First-principles data

[r2SCAN meta-GGA] amorphous Ga-Zn mixed oxide with a molar Ga-to-Zn ratio of 1:1, O atom (bonded to 3 Ga and 1 Zn; to 2 Ga and 1 Zn without the defect; 2.33 Å from the defect) at an O vacancy holding two H (charge +2; as one H on metal and a hydroxyl; the missing O was bonded to 2 Ga and 1 Zn; nearest metals Ga at 1.7 Å, Ga at 1.9 Å, Zn at 2.3 Å, Zn at 2.7 Å and Ga at 3.4 Å) (remark: such values missed their lab check; a learned potential made the glass): quadrupole coupling C_Q of ¹⁷O = -3.83 MHz, field-gradient asymmetry η = 0.17
[LAK on r²SCAN geometries] amorphous In-Ga-Zn oxide (In:Ga:Zn = 1:1:2), O atom (bonded to 2 In and 1 Ga; 3.06 Å from the defect) at interstitial H (charge -1; as H on metal; nearest metals Zn at 1.7 Å, In at 2.0 Å, In at 2.8 Å, Zn at 3.1 Å and Ga at 3.4 Å) (remark: such values missed their lab check; a learned potential made the glass; usually not the lowest form at this charge): quadrupole coupling C_Q of ¹⁷O = 4.77 MHz
[HSE06 on r²SCAN geometries] amorphous In-Zn mixed oxide with a molar In-to-Zn ratio of 1:2, O atom (bonded to 2 In and 2 Zn; 3.47 Å from the defect) at an O vacancy (charge +2; the missing O was bonded to 2 In and 2 Zn; nearest metals Zn at 2.2 Å, In at 2.5 Å, Zn at 2.6 Å, In at 2.6 Å and Zn at 3.3 Å) (remark: such values missed their lab check; a learned potential made the glass): quadrupole coupling C_Q of ¹⁷O = 2.18 MHz
[LAK on r²SCAN geometries] amorphous Ga-Zn mixed oxide with a molar Ga-to-Zn ratio of 5:1, O atom (bonded to 3 Ga and 1 Zn at 1.87 to 2.23 Å), defect-free, melt-quenched sample 7 (remark: such values missed their lab check; a learned potential made the glass): quadrupole coupling C_Q of ¹⁷O = 3.16 MHz